DFT results

| Compound | Symmetry | Method | Lattice constant a [Å] | Lattice constant b [Å] | Lattice constant c [Å] | Density [g/cm³] | Mean distance to the nearest neighbour [Å] | Β of the conventional cell [°] |
|---|---|---|---|---|---|---|---|---|
| K2PbHfSe4 | P2/m | DFT-PBEsol | 7.392 | 4.062 | 7.800 | 5.768 | 2.868 | 106.6 |